{"compound": "a-HfO2 (6.7 OH/nm²)", "system": "C atom (in C6H19AlN3; bonded to 3 H and N; one of 6 alike) of reacted Al(NMe2)3 (turned into C6H19AlN3 (with H from the slab, on Hf and O)), adsorbate coverage of 0.84 per nm²", "method": "r²SCAN ΔSCF on r²SCAN+rVV10 geometries", "remark": "its lab check passed, but had no case like this; one small patch, and a learned potential made the glass; other products may be lower", "EB(C 1s) (adsorbate-free surface E_vac = 0, calibrated to one experimental line) [eV]": 290.92}
{"compound": "NH2- and NH-covered beta-phase Si3N4(0001) (6.0 and 6.0 per nm², respectively)", "system": "C atom (in C5H4F3O2, which has no bond to the surface; bonded to H and 2 C) of reacted trifluoroacetylacetone (enol) (split into C5H4F3O2 (with no bond to the surface) and H (on N)), adsorbate coverage of 0.67 per nm²", "method": "HSE06 ΔSCF on r²SCAN+rVV10 geometries", "remark": "its lab check passed, but had no case like this; other products may be lower", "EB(C 1s) (adsorbate-free surface E_vac = 0, calibrated to one experimental line) [eV]": 288.05}
{"compound": "clean Ir(111)", "system": "C atom (bonded to 2 H and 2 C; one of 5 alike) of intact adsorbed (1,5-cyclooctadiene)(ethylcyclopentadienyl)iridium, adsorbate coverage of 0.63 per nm²", "method": "PBEsol ΔSCF on r²SCAN+rVV10 geometries", "remark": "its lab check passed, but had no case like this; partly dissociated, with a bond stretched by over 18%", "C 1s BE (vs. EF, one-point calibration to experiment) [eV]": 284.10}
{"compound": "a-SiO2 (4.1 OH/nm²)", "system": "C atom (in C2H5OSi; bonded to 3 H and C) of the adsorbed product of the step O-H* + (O)2Si(OEt)2* → (O)3Si(OEt)* + EtOH (earlier: Si(OEt)4 binds at O-H and loses OEt as EtOH, then the grafted group loses OEt as EtOH to another O-H), adsorbate coverage of 0.69 per nm²", "method": "PBEsol ΔSCF on r²SCAN+rVV10 geometries", "remark": "its lab check passed, but had no case like this; one small patch, and a learned potential made the glass; the surface is metastable, as it has a lower form; the product may have lower forms", "EB(C 1s) (adsorbate-free surface E_vac = 0, calibrated to one experimental line) [eV]": 290.31}
{"compound": "bare monoclinic ZrO2(-111)", "system": "C atom (bonded to 3 H and C) of intact adsorbed EtCOOH, coverage 0.75 per nm²", "method": "HSE06 ΔSCF on r²SCAN+rVV10 geometries", "remark": "its lab check passed, but had no case like this; at best metastable, as a reacted form is lower; a bond of the surface opens", "EB(C 1s) (adsorbate-free surface E_vac = 0, calibrated to one experimental line) [eV]": 289.75}
{"compound": "hydroxylated α-Al2O3(1-102), with 4.1 terminal OH and 4.1 bridging OH per nm²", "system": "C atom (in C5H7O2; bonded to O and 2 C; one of 2 alike) of reacted acetylacetone (enol) (split into C5H7O2 (on Al) and H (on O)), coverage 0.82 per nm²", "method": "r²SCAN ΔSCF on r²SCAN+rVV10 geometries", "remark": "other products may be lower", "EB(C 1s) (adsorbate-free surface E_vac = 0, calibrated to one experimental line) [eV]": 292.32}
{"compound": "clean Ru(0001)", "system": "C atom (bonded to H, 2 C and Co, and to Ru of the surface; one of 4 alike) of intact adsorbed CoCp2, adsorbate coverage of 0.99 per nm²", "method": "RPBE ΔSCF on r²SCAN+rVV10 geometries", "remark": "its lab check passed, but had no case like this; may be in another magnetic state", "C 1s BE (vs. EF, one-point calibration to experiment) [eV]": 284.69}